DFT results

formula  symmetry  experiment  theory  ΔE<sub>f</sub> [eV/atom]
monoclinic titanium iridium oxide (TiIr<sub>3</sub>O<sub>8</sub>)  P2  -  PBEsol  -1.34
orthorhombic gallium niobium nitride (GaNb<sub>3</sub>N<sub>6</sub>)  Amm2  -  r2SCAN  -0.78
monoclinic intermetallic Nb<sub>3</sub>Ag<sub>5</sub>  C2/m  -  r2SCAN  0.02
tetragonal ordered In<sub>0.5</sub>Al<sub>0.5</sub>N  I-42d  -  r2SCAN  -0.83
orthorhombic scandium platinum carbide (Sc<sub>3</sub>PtC<sub>4</sub>)  Immm  -  r2SCAN  -0.58
monoclinic copper tin oxide (Cu<sub>3</sub>SnO<sub>4</sub>)  P2<sub>1</sub>/c  -  r2SCAN+rVV10  -1.01
tetragonal lithium copper fluoride (Li<sub>2</sub>CuF<sub>6</sub>)  P4<sub>2</sub>/mnm  -  r2SCAN  -2.15
monoclinic titanium nickel phosphide (Ti<sub>2</sub>Ni<sub>4</sub>P<sub>3</sub>)  Pm  -  r2SCAN+rVV10  -0.94
ThC  P3m1  ThC (Fm-3m): formation enthalpy -29.6 kcal/mol (298.15 K, combustion calorimetry)  r2SCAN  -0.38
monoclinic barium rhodium silicide (BaRh<sub>2</sub>Si<sub>2</sub>)  C2/c  -  r2SCAN  -0.89
Li4MgFe4Co2SiAs5  Cmm2  -  r2SCAN  -0.35
hexagonal tantalum nitride (TaN)  P6<sub>3</sub>/mmc  TaN (phase not stated): formation enthalpy -58.2 kcal/mol (298 K)  r2SCAN  -1.30
tetragonal cobalt iridium oxide (CoIrO<sub>3</sub>)  P-42<sub>1</sub>m  -  r2SCAN+U  -0.97
α-AlCaF<sub>5</sub>  -  -  r2SCAN  -4.03
alpha-Al<sub>2</sub>S<sub>3</sub>  -  formation enthalpy -724 kJ/mol (single crystal, 298 K)  r2SCAN  -1.24
monoclinic barium nickel telluride (BaNiTe<sub>3</sub>)  C2/m  -  r2SCAN  -0.93